First-principles data

Compound	Space group	Functional	Remark	ω_max(Γ) [cm^-1]
trigonal AsO6PtTl	P312, No. 149	SevenNet-l3i5 (machine-learned potential)	without LO-TO splitting	667
tetragonal MgMnSc2	P4/mmm, No. 123	MACE-MPA-0 (machine-learned potential)	without LO-TO splitting	197
tetragonal AgY4	I4/mmm, No. 139	DFT (PBEsol)	without LO-TO splitting	134
LiBaBi	P4/nmm	DFT (PBEsol)	without LO-TO splitting	324
monoclinic FeNi4	C2/m, No. 12	MEAM (force field)	without LO-TO splitting	294
tetragonal Al4Ti2Y	I4/mmm, No. 139	DFT (PBEsol)	without LO-TO splitting	358
hexagonal Ba2Cl2PTl	P-6m2, No. 187	SevenNet-l3i5 (machine-learned potential)	without LO-TO splitting	252
Rb2CaZn2Se4	C2/m	SevenNet-l3i5 (machine-learned potential)	without LO-TO splitting	225
tetragonal Ag2BaY	P4/mmm, No. 123	DFT (PBEsol)	without LO-TO splitting	135
MgVI4	P2/m	rVV10	without LO-TO splitting	230
BaAgVTe3	P21/m	DFT (PBEsol)	without LO-TO splitting	208
monoclinic Mo10Ta	C2/m, No. 12	PET-MAD-S 1.6 (machine-learned potential)	without LO-TO splitting	219
VMn5Ga4	P4/mmm	PET-OMat-S (machine-learned potential)	without LO-TO splitting	271
Ti2CuAl3	P63/mmc	EAM (force field)	doubtful: it relaxed to a cell whose proportions differ from the given one's by over 8%; without LO-TO splitting	423
trigonal Br6GeSbTl	P312, No. 149	PET-OMat-S (machine-learned potential)	without LO-TO splitting	171
tetragonal BaIn2Te4	P4/nbm, No. 125	PET-OMat-S (machine-learned potential)	without LO-TO splitting	183
SrCuNiP2	I-4m2	SevenNet-l3i5 (machine-learned potential)	without LO-TO splitting	264
monoclinic Au9Sn	C2/m, No. 12	PET-OMat-S (machine-learned potential)	without LO-TO splitting	126
Mg4CuIn	C2/c	MACE-MPA-0 (machine-learned potential)	without LO-TO splitting	252
Ti6Sn2O	Fm-3m	DFT (PBEsol)	without LO-TO splitting	458
monoclinic Mg2O4Zr	C2/m, No. 12	DFT (PBEsol)	without LO-TO splitting	706
monoclinic Br2CsFSn	P21/m, No. 11	DFT (PBEsol)	without LO-TO splitting	422
trigonal PdPt2Sr6	P-31m, No. 162	MACE-MPA-0 (machine-learned potential)	without LO-TO splitting	131
Cd4HgS5	Imm2	DFT (PBEsol)	without LO-TO splitting	292